First-principles data

crystal; space group; theory; result
ferroelectric NaNO2; -; DFT-r2SCAN; "self-trapping energy of the hole polaron 1.52 eV; separation between the STH level and the top of the valence band 3.09 eV"
B4O5S; No. 11; r2SCAN+rVV10; "self-trapping energy of the hole polaron 0.42 eV; separation between the STH level and the top of the valence band 1.10 eV"
Ba(OH)Br·2H2O; No. 129; r2SCAN+rVV10; "self-trapping energy of the hole polaron 1.01 eV; separation between the STH level and the top of the valence band 3.47 eV"
CaTlCl3; No. 62; r2SCAN+rVV10; "self-trapping energy of the hole polaron 0.81 eV; separation between the STH level and the top of the valence band 1.98 eV; energy barrier for small-polaron hopping of holes 0.20 eV"
Y2LaO3Br3; No. 12; r2SCAN+rVV10; "self-trapping energy of the hole polaron 0.42 eV; separation between the STH level and the top of the valence band 1.61 eV"
TaAlO4; No. 109; DFT-r2SCAN; "self-trapping energy of the hole polaron 0.43 eV; separation between the STH level and the top of the valence band 1.91 eV"
Na3LiSc2O4F2; P3m1; DFT-r2SCAN; "self-trapping energy of the hole polaron 0.65 eV; separation between the STH level and the top of the valence band 1.87 eV"
CdCs2SiO4; No. 82; DFT-r2SCAN; "self-trapping energy of the hole polaron 0.73 eV; separation between the STH level and the top of the valence band 1.90 eV"
zircon-type ScAsO4; -; DFT-r2SCAN; "self-trapping energy of the hole polaron 0.51 eV; separation between the STH level and the top of the valence band 1.63 eV"
BiPO4; No. 141; DFT-r2SCAN; "self-trapping energy of the hole polaron 0.74 eV; separation between the STH level and the top of the valence band 2.16 eV"
Cd2P2O7; No. 92; DFT-r2SCAN; "self-trapping energy of the hole polaron 0.78 eV; separation between the STH level and the top of the valence band 2.06 eV"
Rb2LiYCl6; I4/m; r2SCAN+rVV10; "self-trapping energy of the hole polaron 0.93 eV; separation between the STH level and the top of the valence band 2.91 eV"
MgCsCl3; No. 194; r2SCAN+rVV10; "self-trapping energy of the hole polaron 0.78 eV; separation between the STH level and the top of the valence band 2.45 eV"
CdK2SiO4; No. 4; DFT-r2SCAN; "self-trapping energy of the hole polaron 0.64 eV; separation between the STH level and the top of the valence band 1.67 eV"
LiCl; P63mc; DFT-r2SCAN; "self-trapping energy of the hole polaron 1.10 eV; separation between the STH level and the top of the valence band 3.11 eV"
ordered Na0.5Li0.5ScO2; No. 166; DFT-r2SCAN; "self-trapping energy of the hole polaron 0.48 eV; separation between the STH level and the top of the valence band 1.50 eV"
Ba2PO4I; No. 57; DFT-r2SCAN; "self-trapping energy of the hole polaron 0.61 eV; separation between the STH level and the top of the valence band 1.81 eV"